DFT results

orthorhombic MgLa3Pt2AuIn2 (Amm2, no. 38) by DFT-r2SCAN -> volume 24 Å³/atom